DFT results

F on O's site in cubic Y2O3 (space group Ia-3) (charge 0, spin 1/2, about C1 symmetry, nucleus: Y with 6 O at 2.28 to 2.34 Å, 3.71 Å from the atom with the most spin) was studied in PBEsol on HSE06 geometries (remark: hardly checked against measurements for such a metal; this charge is never the stable one; the orbital term is left out, and may be large; the isotropic part lacks core polarization), where its isotropic part of the ⁸⁹Y hyperfine tensor equals -31.9 MHz and its ⁸⁹Y dipolar hyperfine coupling constant T (A∥ = A_iso + 2T) equals -1.30 MHz.